First-principles data

monoclinic Sb₄SeS₅ [No. 8], sheet, 1 layer by PBE+D3 -> theoretical E_g (direct) 1.032 eV